DFT results

Within RPBE, a perfect crystal of hcp Ru (pulled normal to (11-21) at 0 K with the lateral lattice held and no shear, in its smallest cell, which allows no slip, tension positive) is found to have a normal stress (at 18% strain) of 41.6 GPa, a normal stress (at 21% strain) of 41.6 GPa, a normal stress (at 21.75% strain) of 41.5 GPa, a normal stress (at 22.5% strain) of 41.2 GPa, a normal stress (at 24% strain) of 40.6 GPa and a normal stress (at 27% strain) of 38.9 GPa.
Within r²SCAN, Ga segregated to a substitutional site at the Σ5 (210)[001] STGB in fcc Al (areal density of 1 Ga per 0.18 nm² of interface, extension normal to the interface at 0 K, in-plane cell vectors frozen, 32-site bicrystal, minimum width 4.0 Å, interfaces 15 Å apart, strain relative to the Ga-free bicrystal length, tensile stress positive) (remark: not fully relaxed) is found to have a normal stress (at 18% strain) of 5.2 GPa.